Simulation summary

HSE06 run on wurtzite GaN (P6_3mc), N(i)-Fe(Ga), charge 0, spin 2, about Cs symmetry, nucleus: Ga with 4 N at 1.94 to 1.96 Å, 3.18 Å from the atom with the most spin (remark: the isotropic part lacks core polarization) finished: gallium-69 hyperfine parameter along the principal axis of weakest coupling = 2.80 MHz, ⁶⁹Ga A-tensor eigenvalue of intermediate magnitude = 2.98 MHz, ⁶⁹Ga principal hyperfine coupling constant (largest in magnitude) = 5.23 MHz